r2SCAN run on DySbOSe2 [Pmn21] (remark: 4f moments left out) finished: net moment = 0.00 μB/atom
r²SCAN+rVV10 run on Na4WMo3O14 [P1] finished: net moment = 0.00 μB/atom
PBE run on LiBeGe [F-43m] finished: net moment = 0.00 μB/atom
r2SCAN run on Hf3RhN [Cmcm] finished: net moment = 0.00 μB/atom
r2SCAN run on LaThBe4Si4 [P4/mmm] finished: net moment = 0.00 μB/atom
r2SCAN run on CuAu-ordered CuGaS2 finished: net moment = 0.00 μB/atom
r2SCAN run on ThPaW2B4 [Pmn21] (remark: the magnetic order is undecided) finished: net moment = 0.03 μB/atom
r2SCAN run on Ag6ZnGa [Fm-3m] finished: net moment = 0.00 μB/atom
r2SCAN run on Ca4MgTl5 [P4/mmm] finished: net moment = 0.00 μB/atom
r2SCAN run on Li2CoN [P6/mmm] finished: net moment = 0.00 μB/atom
PBEsol run on CaLuAgS3 [C2/m] finished: net moment = 0.00 μB/atom
r2SCAN run on Nb5GaSb2 [I4/mcm] finished: net moment = 0.00 μB/atom
r2SCAN run on BaMgPF [P4/nmm] finished: net moment = 0.00 μB/atom
r2SCAN run on Mg3Pt3Sn2Ge [Imm2] finished: net moment = 0.00 μB/atom
r²SCAN+U run on CoSb2O6 [P-31m] finished: net moment = 0.00 μB/atom
HSE06+D3 run on C2H [R-3m] finished: net moment = 0.00 μB/atom